Computed values

At the r²SCAN level, C-on-Ga substitution near the Si3N4/polar GaN interfaces (3.7 Å into the GaN from its (0001) gallium-face interface with Si3N4 (interface 1)) (remark: one site in one model; shallow levels aren't counted) shows a stable charge state q at EF = EV (GaN) of 2 e and a most stable defect charge when the Fermi energy is at the bottom of the GaN conduction band of 0.00 e.

At the r²SCAN level, substitutional C on the N site near the interface of Al2O3 on GaN(0001) (6.1 Å into the GaN from its (000-1) nitrogen-face interface with Al2O3 (interface 2)) (remark: one site in one model; shallow levels aren't counted) shows a stable charge state q at EF = EV (GaN) of 0.00 e and a most stable defect charge when the Fermi energy is at the bottom of the GaN conduction band of -1 e.